Computed values

a-InGaZnO4 obtained at a quenching rate of 270 K ps⁻¹, O atom (bonded to 2 In and 2 Zn; 2.71 Å from the defect) at interstitial H (charge -1; as H on metal; nearest metals Zn at 1.6 Å, Zn at 2.0 Å, In at 2.7 Å, Ga at 2.8 Å and Zn at 3.1 Å) by HSE06 on r2SCAN geometries (remark: such values missed their lab check; a learned potential made the glass; usually not the lowest form at this charge; includes a lasting rearrangement of the glass) => NQCC C_Q for ¹⁷O -3.94 MHz